r2SCAN run on Cu3Al [Pmmn], free-standing 0.84 nm thick (100) film, with the a axis shorter than b, 4 atomic layers, 300 K, current along [001] (remark: not checked against measurements) finished: ballistic conductance per width (Fermi level shifted by -0.2 eV) = 9.51 G₀/nm, ballistic conductance per width (Fermi level shifted by -0.1 eV) = 9.38 G₀/nm, ballistic conductance per width (Fermi level shifted by +0.1 eV) = 10.3 G₀/nm, ballistic conductance per width (Fermi level shifted by +0.2 eV) = 9.96 G₀/nm
PBEsol on rescaled r²SCAN geometries run on trigonal Cu₂Al₃ [P-3m1], freestanding 1.84 nm thick membrane with (10-10) surface orientation, made, conduction along [0001] at 300 K, 16 layers of atoms, each face ending in aluminum (remark: not checked against measurements) finished: ballistic conductance per width (Fermi level shifted by -0.2 eV) = 9.24 G₀/nm, ballistic conductance per width (Fermi level shifted by -0.1 eV) = 9.44 G₀/nm, ballistic conductance per width (Fermi level shifted by +0.1 eV) = 8.63 G₀/nm, ballistic conductance per width (Fermi level shifted by +0.2 eV) = 8.08 G₀/nm
r2SCAN run on NiSi [Pnma], free-standing 0.84 nm thick (001) film, 12 atomic layers, both faces Si-terminated and cut 0.59 Å above the next Ni layer, 300 K, current along [010] (remark: not checked against measurements; magnetic here, unlike the bulk, perhaps spuriously; another spin state competes) finished: ballistic conductance per width (Fermi level shifted by +0.1 eV) = 6.31 G₀/nm
RPBE on rescaled r²SCAN geometries run on cubic silver [Fm-3m], freestanding 1.19 nm thick membrane with (111) surface orientation, made, thickness: 5 atomic layers, top-side adsorbate: ordered O at 6.9 atoms/nm², temperature: 300 K, transport direction: [10-1] (remark: not checked against measurements) finished: ballistic conductance per width = 8.93 G₀/nm, ballistic conductance per cross-sectional area = 0.570 ×10¹⁵ S/m², ratio to the bulk's ballistic conductance per area = 0.657, ratio to the bulk's conductivity (at the same constant relaxation time) = 0.473, share of the ballistic conductance in the majority spin channel = 53 %, ratio to the clean film's ballistic conductance (along the same crystal direction) = 0.649